Computed values

r²SCAN run on amorphous InGaZnO4, Zn atom (neighbours O at 1.89, 1.95 and 1.99 Å; H at 1.75 Å; nearest metal Ga at 2.97 Å; 1.75 Å from the defect) at an O vacancy holding one H (charge +1; as H on metal; the missing O was bonded to 1 In and 2 Zn; nearest metals Zn at 2.0 Å, In at 2.1 Å, Zn at 2.3 Å, Ga at 2.8 Å and Ga at 3.0 Å) (remark: not checked against measurements; a learned potential made the glass; without the cell's charged background, about 0.2 eV higher per unit of positive charge; with the core hole its sign may differ) finished: initial-state Zn 1s binding-energy shift (relative to its element's mean in the defect-free film) = 0.56 eV, initial-state Zn 1s binding-energy shift (relative to the same atom without the defect) = 0.97 eV